Relaxed structures from a DFT study of atomic I adsorbed on Co/Si-terminated CoSi(100) precovered with 0.6 iPr-dad per nm²

They can include metastable forms and reference structures, such as a clean host or a free molecule. Learned potentials proposed many of the starting structures, and made any amorphous part.

A slab (C8Co64H16IN2Si64), relaxed in rev-vdW-DF2 with the first 64 atoms held:
155
Lattice="12.4992 0 0 0 12.4992 0 0 0 25" pbc="T T F"
Co 0 2.219 6
Co 6.25 2.219 6
Co 3.125 5.344 6
Co 9.374 5.344 6
Co 0 8.469 6
Co 6.25 8.469 6
Co 3.125 11.594 6
Co 9.374 11.594 6
Si 0.983 0 6.055
Si 7.232 0 6.055
Si 4.107 3.125 6.055
Si 10.357 3.125 6.055
Si 0.983 6.25 6.055
Si 7.232 6.25 6.055
Si 4.107 9.374 6.055
Si 10.357 9.374 6.055
Si 4.687 0.58 6.874
Si 10.937 0.58 6.874
Co 2.468 1.562 6.929
Co 8.718 1.562 6.929
Si 1.562 3.704 6.874
Si 7.812 3.704 6.874
Co 5.593 4.687 6.929
Co 11.842 4.687 6.929
Si 4.687 6.829 6.874
Si 10.937 6.829 6.874
Co 2.468 7.812 6.929
Co 8.718 7.812 6.929
Si 1.562 9.954 6.874
Si 7.812 9.954 6.874
Co 5.593 10.937 6.929
Co 11.842 10.937 6.929
Co 4.687 2.468 8.21
Co 10.937 2.468 8.21
Co 1.562 5.593 8.21
Co 7.812 5.593 8.21
Co 4.687 8.718 8.21
Co 10.937 8.718 8.21
Co 1.562 11.842 8.21
Co 7.812 11.842 8.21
Si 0.58 1.562 8.264
Si 6.829 1.562 8.264
Si 3.704 4.687 8.264
Si 9.954 4.687 8.264
Si 0.58 7.812 8.264
Si 6.829 7.812 8.264
Si 3.704 10.937 8.264
Si 9.954 10.937 8.264
Co 5.344 0 9.139
Co 11.594 0 9.139
Si 3.125 0.983 9.084
Si 9.374 0.983 9.084
Co 2.219 3.125 9.139
Co 8.469 3.125 9.139
Si 0 4.107 9.084
Si 6.25 4.107 9.084
Co 5.344 6.25 9.139
Co 11.594 6.25 9.139
Si 3.125 7.232 9.084
Si 9.374 7.232 9.084
Co 2.219 9.374 9.139
Co 8.469 9.374 9.139
Si 0 10.357 9.084
Si 6.25 10.357 9.084
Co 0.011 2.216 10.415
Co 6.254 2.219 10.414
Co 3.135 5.349 10.427
Co 9.382 5.331 10.433
Co 0.018 8.459 10.417
Co 6.27 8.484 10.435
Co 3.132 11.582 10.417
Co 9.375 11.588 10.446
Si 4.103 3.143 10.476
Si 10.352 3.114 10.491
Si 0.982 6.25 10.495
Si 7.237 6.245 10.493
Si 4.121 9.376 10.495
Si 10.358 9.366 10.485
Si 0.983 12.497 10.485
Si 7.236 12.482 10.519
Si 4.675 0.588 11.284
Si 10.966 0.564 11.278
Co 2.472 1.546 11.293
Si 1.562 3.7 11.298
Si 7.821 3.69 11.327
Co 11.856 4.649 11.309
Co 5.608 4.674 11.31
Si 4.695 6.828 11.306
Si 10.947 6.801 11.296
Co 2.491 7.789 11.312
Co 8.736 7.788 11.324
Si 1.563 9.935 11.295
Si 7.85 9.952 11.339
Co 11.861 10.894 11.297
Co 8.74 1.524 11.369
Co 5.631 10.931 11.38
Co 4.691 2.519 12.583
Co 10.98 2.479 12.605
Co 1.604 5.618 12.613
Co 7.845 5.601 12.628
Co 4.745 8.75 12.627
Co 10.995 8.71 12.583
Co 1.603 11.865 12.597
Si 6.772 1.609 12.671
Si 3.701 10.934 12.734
Si 0.615 1.554 12.846
Si 9.947 4.613 12.829
Si 3.729 4.688 12.848
Si 6.861 7.771 12.822
Si 9.994 10.891 12.844
Co 7.832 11.874 12.766
Si 0.611 7.788 12.861
Co 2.203 3.091 13.408
Co 5.325 6.213 13.425
Co 11.575 6.171 13.399
Co 2.215 9.332 13.404
Co 11.633 12.426 13.374
Co 5.306 0.006 13.457
Si 9.592 0.906 13.496
Si 3.188 0.976 13.453
Co 8.348 3.03 13.534
Si 0.095 4.059 13.465
Si 6.291 4.094 13.5
Si 3.218 7.21 13.475
Si 9.485 7.154 13.484
Co 8.493 9.245 13.474
Si 6.354 10.219 13.543
Si 0.099 10.296 13.462
C 7.779 12.439 14.772
N 8.534 1.198 14.918
N 5.681 11.231 14.983
C 6.352 12.441 15.169
H 3.85 10.294 15.31
H 8.319 11.619 15.284
H 10.375 3.127 15.834
H 8.673 3.678 15.914
C 4.638 10.748 15.943
H 6.002 0.595 15.976
I 8.918 8.853 15.993
H 3.665 0.196 16.151
H 10.945 0.692 16.235
H 5.622 8.819 16.198
C 8.953 1.55 16.309
C 9.42 2.999 16.366
C 10.029 0.601 16.843
C 5.234 9.645 16.811
C 4.005 11.855 16.774
H 9.709 12.048 16.826
H 8.042 1.45 16.929
H 3.125 11.444 17.289
H 9.567 3.312 17.41
H 6.063 10.028 17.425
H 4.456 9.244 17.478
H 4.695 12.235 17.544
H 10.28 0.863 17.881

A slab (C8Co64H16IN2Si64), relaxed in rev-vdW-DF2 with the first 64 atoms held:
155
Lattice="12.4992 0 0 0 12.4992 0 0 0 25" pbc="T T F"
Co 0 2.219 6
Co 6.25 2.219 6
Co 3.125 5.344 6
Co 9.374 5.344 6
Co 0 8.469 6
Co 6.25 8.469 6
Co 3.125 11.594 6
Co 9.374 11.594 6
Si 0.983 0 6.055
Si 7.232 0 6.055
Si 4.107 3.125 6.055
Si 10.357 3.125 6.055
Si 0.983 6.25 6.055
Si 7.232 6.25 6.055
Si 4.107 9.374 6.055
Si 10.357 9.374 6.055
Si 4.687 0.58 6.874
Si 10.937 0.58 6.874
Co 2.468 1.562 6.929
Co 8.718 1.562 6.929
Si 1.562 3.704 6.874
Si 7.812 3.704 6.874
Co 5.593 4.687 6.929
Co 11.842 4.687 6.929
Si 4.687 6.829 6.874
Si 10.937 6.829 6.874
Co 2.468 7.812 6.929
Co 8.718 7.812 6.929
Si 1.562 9.954 6.874
Si 7.812 9.954 6.874
Co 5.593 10.937 6.929
Co 11.842 10.937 6.929
Co 4.687 2.468 8.21
Co 10.937 2.468 8.21
Co 1.562 5.593 8.21
Co 7.812 5.593 8.21
Co 4.687 8.718 8.21
Co 10.937 8.718 8.21
Co 1.562 11.842 8.21
Co 7.812 11.842 8.21
Si 0.58 1.562 8.264
Si 6.829 1.562 8.264
Si 3.704 4.687 8.264
Si 9.954 4.687 8.264
Si 0.58 7.812 8.264
Si 6.829 7.812 8.264
Si 3.704 10.937 8.264
Si 9.954 10.937 8.264
Co 5.344 0 9.139
Co 11.594 0 9.139
Si 3.125 0.983 9.084
Si 9.374 0.983 9.084
Co 2.219 3.125 9.139
Co 8.469 3.125 9.139
Si 0 4.107 9.084
Si 6.25 4.107 9.084
Co 5.344 6.25 9.139
Co 11.594 6.25 9.139
Si 3.125 7.232 9.084
Si 9.374 7.232 9.084
Co 2.219 9.374 9.139
Co 8.469 9.374 9.139
Si 0 10.357 9.084
Si 6.25 10.357 9.084
Co 0.01 2.217 10.415
Co 6.253 2.218 10.412
Co 3.135 5.349 10.427
Co 9.383 5.333 10.431
Co 0.018 8.458 10.416
Co 6.271 8.484 10.435
Co 3.132 11.582 10.417
Co 9.374 11.587 10.446
Si 4.102 3.142 10.476
Si 10.351 3.116 10.492
Si 7.237 6.245 10.495
Si 0.982 6.25 10.495
Si 4.122 9.375 10.495
Si 10.358 9.366 10.485
Si 0.982 12.497 10.485
Si 7.235 12.481 10.518
Si 4.674 0.587 11.284
Si 10.964 0.561 11.279
Co 2.472 1.547 11.293
Si 1.561 3.701 11.298
Si 7.824 3.69 11.323
Co 11.853 4.65 11.312
Co 5.608 4.673 11.308
Si 4.696 6.828 11.306
Si 10.947 6.801 11.297
Co 2.493 7.789 11.312
Co 8.735 7.79 11.326
Si 1.563 9.936 11.295
Si 7.851 9.952 11.342
Co 11.861 10.894 11.296
Co 8.741 1.52 11.365
Co 5.632 10.93 11.381
Co 4.689 2.518 12.583
Co 10.978 2.476 12.601
Co 1.604 5.619 12.612
Co 7.847 5.597 12.63
Co 4.749 8.748 12.628
Co 10.998 8.712 12.582
Co 1.603 11.865 12.597
Si 6.772 1.607 12.669
Si 3.702 10.934 12.732
Si 0.613 1.554 12.844
Si 3.728 4.687 12.845
Si 6.865 7.769 12.829
Si 9.994 10.893 12.847
Co 7.833 11.879 12.766
Si 9.95 4.609 12.858
Si 0.613 7.79 12.861
Co 2.201 3.092 13.409
Co 5.327 6.209 13.425
Co 11.579 6.174 13.4
Co 2.217 9.332 13.405
Co 11.632 12.424 13.375
Co 5.302 0.006 13.458
Si 9.591 0.903 13.506
Si 3.186 0.977 13.454
Co 8.355 3.023 13.516
Si 0.094 4.06 13.465
Si 6.296 4.088 13.492
Si 3.22 7.209 13.475
Si 9.487 7.153 13.478
Co 8.499 9.242 13.48
Si 6.362 10.219 13.543
Si 0.1 10.298 13.463
C 7.766 12.461 14.768
N 8.523 1.226 14.916
N 5.684 11.225 14.98
C 6.34 12.44 15.173
H 3.861 10.268 15.301
H 8.323 11.659 15.294
H 10.588 2.86 15.827
C 4.643 10.729 15.938
H 5.986 0.575 15.992
I 8.964 8.993 15.999
H 3.647 0.166 16.145
H 11.012 1.155 16.129
H 5.648 8.811 16.192
C 8.883 1.599 16.319
H 8.164 3.647 16.254
C 10.353 1.979 16.447
H 6.912 2.473 16.716
C 7.977 2.722 16.825
C 5.246 9.63 16.806
C 3.995 11.827 16.769
H 8.702 0.692 16.926
H 3.118 11.406 17.279
H 6.067 10.021 17.427
H 10.584 2.226 17.493
H 4.468 9.218 17.465
H 4.677 12.214 17.542
H 8.181 2.926 17.887

A slab (C8Co64H16IN2Si64), relaxed in rev-vdW-DF2 with the first 64 atoms held:
155
Lattice="12.4992 0 0 0 12.4992 0 0 0 25" pbc="T T F"
Co 0 2.219 6
Co 6.25 2.219 6
Co 3.125 5.344 6
Co 9.374 5.344 6
Co 0 8.469 6
Co 6.25 8.469 6
Co 3.125 11.594 6
Co 9.374 11.594 6
Si 0.983 0 6.055
Si 7.232 0 6.055
Si 4.107 3.125 6.055
Si 10.357 3.125 6.055
Si 0.983 6.25 6.055
Si 7.232 6.25 6.055
Si 4.107 9.374 6.055
Si 10.357 9.374 6.055
Si 4.687 0.58 6.874
Si 10.937 0.58 6.874
Co 2.468 1.562 6.929
Co 8.718 1.562 6.929
Si 1.562 3.704 6.874
Si 7.812 3.704 6.874
Co 5.593 4.687 6.929
Co 11.842 4.687 6.929
Si 4.687 6.829 6.874
Si 10.937 6.829 6.874
Co 2.468 7.812 6.929
Co 8.718 7.812 6.929
Si 1.562 9.954 6.874
Si 7.812 9.954 6.874
Co 5.593 10.937 6.929
Co 11.842 10.937 6.929
Co 4.687 2.468 8.21
Co 10.937 2.468 8.21
Co 1.562 5.593 8.21
Co 7.812 5.593 8.21
Co 4.687 8.718 8.21
Co 10.937 8.718 8.21
Co 1.562 11.842 8.21
Co 7.812 11.842 8.21
Si 0.58 1.562 8.264
Si 6.829 1.562 8.264
Si 3.704 4.687 8.264
Si 9.954 4.687 8.264
Si 0.58 7.812 8.264
Si 6.829 7.812 8.264
Si 3.704 10.937 8.264
Si 9.954 10.937 8.264
Co 5.344 0 9.139
Co 11.594 0 9.139
Si 3.125 0.983 9.084
Si 9.374 0.983 9.084
Co 2.219 3.125 9.139
Co 8.469 3.125 9.139
Si 0 4.107 9.084
Si 6.25 4.107 9.084
Co 5.344 6.25 9.139
Co 11.594 6.25 9.139
Si 3.125 7.232 9.084
Si 9.374 7.232 9.084
Co 2.219 9.374 9.139
Co 8.469 9.374 9.139
Si 0 10.357 9.084
Si 6.25 10.357 9.084
Co 0.014 2.219 10.416
Co 6.253 2.221 10.414
Co 3.136 5.349 10.421
Co 9.384 5.324 10.429
Co 0.008 8.46 10.425
Co 6.273 8.483 10.438
Co 3.134 11.584 10.418
Co 9.375 11.587 10.445
Si 0.985 0.001 10.487
Si 4.106 3.141 10.475
Si 10.357 3.117 10.491
Si 7.233 6.244 10.486
Si 0.982 6.251 10.496
Si 4.12 9.377 10.486
Si 10.354 9.363 10.498
Si 7.236 12.482 10.518
Si 4.674 0.586 11.291
Si 10.97 0.566 11.277
Co 2.477 1.55 11.295
Si 1.562 3.708 11.298
Si 7.825 3.68 11.32
Co 5.604 4.688 11.329
Co 11.864 4.66 11.313
Si 4.7 6.822 11.329
Si 10.937 6.808 11.302
Co 2.478 7.792 11.304
Co 8.733 7.769 11.303
Si 1.564 9.938 11.292
Si 7.837 9.953 11.315
Co 11.863 10.896 11.3
Co 8.745 1.515 11.367
Co 5.625 10.937 11.378
Co 4.693 2.515 12.589
Co 10.986 2.486 12.603
Co 1.623 5.638 12.628
Co 7.844 5.586 12.61
Co 4.722 8.737 12.6
Co 10.984 8.718 12.615
Co 1.611 11.865 12.599
Si 6.774 1.597 12.669
Si 0.623 1.565 12.848
Si 9.951 4.62 12.825
Si 3.725 4.678 12.8
Si 3.705 10.925 12.754
Co 7.842 11.87 12.765
Si 0.604 7.791 12.863
Si 6.852 7.754 12.863
Si 10.013 10.907 12.852
Co 2.204 3.102 13.407
Co 11.563 6.177 13.408
Co 2.217 9.328 13.406
Co 8.477 9.299 13.392
Co 11.648 12.434 13.373
Si 9.61 0.912 13.498
Si 3.188 0.983 13.46
Co 8.367 3.02 13.516
Si 0.1 4.074 13.469
Si 6.31 4.065 13.507
Co 5.337 6.148 13.519
Si 3.204 7.223 13.495
Si 9.455 7.164 13.461
Si 6.346 10.195 13.521
Si 0.105 10.302 13.463
Co 5.301 12.495 13.474
C 7.798 12.431 14.769
N 8.549 1.185 14.922
N 5.716 11.205 14.974
C 6.369 12.422 15.164
H 8.338 11.612 15.285
H 4.288 9.81 15.54
H 10.458 3.043 15.836
H 8.785 3.683 15.826
H 3.18 12.026 15.852
H 6.025 0.547 15.999
I 4.574 6.417 15.964
C 4.841 10.627 16.038
H 10.867 0.576 16.332
C 8.934 1.564 16.312
C 9.479 2.986 16.334
C 3.835 11.606 16.628
H 6.462 9.307 16.657
C 9.936 0.581 16.923
H 7.997 1.54 16.901
H 9.548 12.053 16.961
C 5.759 10.026 17.103
H 4.321 12.432 17.169
H 3.202 11.066 17.347
H 9.598 3.333 17.371
H 6.334 10.818 17.611
H 5.163 9.491 17.855
H 10.182 0.886 17.951

A slab (C8Co64H16IN2Si64), relaxed in rev-vdW-DF2 with the first 64 atoms held:
155
Lattice="12.4992 0 0 0 12.4992 0 0 0 25" pbc="T T F"
Co 0 2.219 6
Co 6.25 2.219 6
Co 3.125 5.344 6
Co 9.374 5.344 6
Co 0 8.469 6
Co 6.25 8.469 6
Co 3.125 11.594 6
Co 9.374 11.594 6
Si 0.983 0 6.055
Si 7.232 0 6.055
Si 4.107 3.125 6.055
Si 10.357 3.125 6.055
Si 0.983 6.25 6.055
Si 7.232 6.25 6.055
Si 4.107 9.374 6.055
Si 10.357 9.374 6.055
Si 4.687 0.58 6.874
Si 10.937 0.58 6.874
Co 2.468 1.562 6.929
Co 8.718 1.562 6.929
Si 1.562 3.704 6.874
Si 7.812 3.704 6.874
Co 5.593 4.687 6.929
Co 11.842 4.687 6.929
Si 4.687 6.829 6.874
Si 10.937 6.829 6.874
Co 2.468 7.812 6.929
Co 8.718 7.812 6.929
Si 1.562 9.954 6.874
Si 7.812 9.954 6.874
Co 5.593 10.937 6.929
Co 11.842 10.937 6.929
Co 4.687 2.468 8.21
Co 10.937 2.468 8.21
Co 1.562 5.593 8.21
Co 7.812 5.593 8.21
Co 4.687 8.718 8.21
Co 10.937 8.718 8.21
Co 1.562 11.842 8.21
Co 7.812 11.842 8.21
Si 0.58 1.562 8.264
Si 6.829 1.562 8.264
Si 3.704 4.687 8.264
Si 9.954 4.687 8.264
Si 0.58 7.812 8.264
Si 6.829 7.812 8.264
Si 3.704 10.937 8.264
Si 9.954 10.937 8.264
Co 5.344 0 9.139
Co 11.594 0 9.139
Si 3.125 0.983 9.084
Si 9.374 0.983 9.084
Co 2.219 3.125 9.139
Co 8.469 3.125 9.139
Si 0 4.107 9.084
Si 6.25 4.107 9.084
Co 5.344 6.25 9.139
Co 11.594 6.25 9.139
Si 3.125 7.232 9.084
Si 9.374 7.232 9.084
Co 2.219 9.374 9.139
Co 8.469 9.374 9.139
Si 0 10.357 9.084
Si 6.25 10.357 9.084
Co 0.002 2.215 10.446
Co 6.257 2.215 10.418
Co 3.139 5.343 10.411
Co 9.381 5.339 10.412
Co 0.003 8.451 10.43
Co 6.26 8.472 10.425
Co 3.135 11.586 10.425
Co 9.396 11.607 10.44
Si 7.245 -0.001 10.495
Si 4.113 3.125 10.484
Si 10.364 3.11 10.52
Si 0.98 6.242 10.49
Si 7.229 6.267 10.469
Si 4.106 9.375 10.485
Si 10.354 9.367 10.494
Si 0.982 12.49 10.5
Si 4.689 0.565 11.296
Si 10.967 0.58 11.313
Co 2.492 1.525 11.301
Si 1.594 3.696 11.276
Si 7.806 3.707 11.285
Co 5.6 4.688 11.314
Si 4.69 6.822 11.319
Si 10.942 6.811 11.321
Co 2.469 7.785 11.303
Co 8.726 7.792 11.307
Si 1.563 9.933 11.301
Si 7.817 9.947 11.309
Co 5.609 10.916 11.309
Co 11.86 10.895 11.304
Co 8.757 1.555 11.378
Co 11.878 4.649 11.374
Co 4.734 2.495 12.603
Co 1.626 5.629 12.614
Co 7.82 5.635 12.575
Co 4.71 8.736 12.592
Co 10.959 8.715 12.622
Co 1.616 11.841 12.617
Co 7.859 11.863 12.623
Si 6.83 1.552 12.738
Si 9.901 4.731 12.671
Si 0.646 1.54 12.85
Co 10.971 2.497 12.767
Si 3.739 4.679 12.795
Si 0.565 7.754 12.836
Si 6.832 7.786 12.84
Si 3.74 10.905 12.868
Si 9.992 10.896 12.872
Co 2.271 3.067 13.371
Co 2.198 9.3 13.413
Co 8.434 9.327 13.427
Co 11.614 12.43 13.391
Co 5.34 12.454 13.404
Si 9.482 0.831 13.525
Si 3.232 0.932 13.466
Co 8.443 3.117 13.458
Si 0.237 4.052 13.5
Si 6.335 4.082 13.472
Co 5.338 6.156 13.5
Co 11.477 6.156 13.52
Si 3.203 7.202 13.486
Si 9.406 7.208 13.496
Si 0.086 10.291 13.46
Si 6.323 10.316 13.47
C 10.926 3.057 14.773
N 11.68 4.308 14.928
N 8.834 1.842 14.974
C 9.495 3.055 15.165
H 11.462 2.237 15.291
H 7.112 0.751 15.38
H 1.032 6.226 15.843
I 4.617 6.473 15.949
H 11.829 6.785 15.93
C 7.86 1.312 15.974
H 9.147 3.694 15.985
H 6.707 3.164 16.119
H 1.592 3.797 16.248
C 12.098 4.659 16.319
H 9.057 12.015 16.278
C 0.077 6.104 16.376
C 7.136 2.389 16.771
H 0.35 2.656 16.835
C 8.601 0.323 16.872
C 0.673 3.706 16.853
H 11.187 4.563 16.939
H 6.307 1.922 17.322
H 9.397 0.832 17.438
H 0.233 6.411 17.421
H 7.796 2.871 17.509
H 7.901 12.368 17.589
H 0.923 3.966 17.892
